DFT results

near-interface V_O, amorphous SiO2 on 1L MoS2, site in the amorphous SiO2 film, 5.5 Å off interface 2, CN = 2 (Si) | HSE06+D3(BJ) (remark: one site in one model) | net spin moment (charge state +1): 1 μB | shortest distance across the vacancy, Si-Si (charge state +1): 4.13 Å | largest Hirshfeld spin of one atom, on Si (charge state +1): 0.67 μB
O interstitial near the m-HfO2(001)/a-SiO2 interface, 2.2 Å into the monoclinic HfO2 from interface 1, bonded to 2 Hf + 1 O at charge +2, bonded to 2 Hf + 1 Si at charge -2 | HSE06 (remark: one site in one model; the defect moves or rebonds away from this site) | net spin moment (charge state 0): 0.00 μB | length of the O atom's shortest bond, to Si (charge state 0): 1.898 Å | intrinsic atomic orbital (IAO) charge of the O atom (charge state 0): -0.78 e
P on Si's site near the interface of SiO2 on Si0.75Ge0.25(001) strained to Si, 1.1 Å into the amorphous SiO2 from interface 1, at a site bonded to 4 O | HSE06 (remark: one site in one model) | net spin moment (charge state +1): 0.00 μB | length of the P atom's shortest bond, to O (charge state +1): 1.524 Å | intrinsic atomic orbital (IAO) charge of the P atom (charge state +1): 2.23 e
interstitial C near the interface of SiO2 on the polar faces of 4H-SiC (model 3), 4.9 Å into the amorphous SiO2 from interface 1, the Si face, (0001), of 4H-SiC against SiO2, bonded to 1 O + 1 Si at charge +2, bonded to 1 O + 2 Si at charge -1 | HSE06 (remark: one site in one model) | net spin moment (charge state -1): 1 μB | length of the C atom's shortest bond, to O (charge state -1): 1.321 Å | intrinsic atomic orbital (IAO) charge of the C atom (charge state -1): -0.50 e | largest Hirshfeld spin of one atom, on C (charge state -1): 0.47 μB
near-interface C dangling bond (C_3 back-bonds) at SiO2/diamond(111), 0.9 Å into the diamond from interface 1 | HSE06 (remark: one site in one model) | net spin moment (charge state -1): 0.00 μB | length of the C atom's shortest bond, to C (charge state -1): 1.497 Å | intrinsic atomic orbital (IAO) charge of the C atom (charge state -1): -0.45 e
As dangling bond (backed by one Al, one Ga and one In) with added S near the interface of Al2O3 on As-terminated In0.5Ga0.5As(001), within In0.5Ga0.5As at 0.8 Å from interface 2, formed by Al2O3 and the lower In0.5Ga0.5As(001) surface terminated by arsenic | HSE06 (remark: one site in one model; the passivant also bonds to other atoms) | net spin moment (charge state -1): 0.00 μB | length of the S atom's shortest bond, to As (charge state -1): 2.308 Å | intrinsic atomic orbital (IAO) charge of the S atom (charge state -1): -0.22 e
interstitial H atom in the vicinity of the a-La2O3/a-HfO2 interface, depth of 3.8 Å in amorphous HfO2 from interface 1, 1 O neighbor(s) in charge state +1, 2 Hf and 2 La neighbor(s) in charge state -1 | HSE06 (remark: one site in one model; its depth differs with its charge) | net spin moment (charge state +1): 0.00 μB | length of the H atom's shortest bond, to O (charge state +1): 0.983 Å | intrinsic atomic orbital (IAO) charge of the H atom (charge state +1): 0.35 e
In dangling bond (backed by two As and two O) with added H near the interface of Al2O3 on In-terminated InAs(001), 1.0 Å into the InAs from interface 1, its upper cation-terminated (001) face against Al2O3 | HSE06 (remark: one site in one model) | net spin moment (charge state 0): 0.00 μB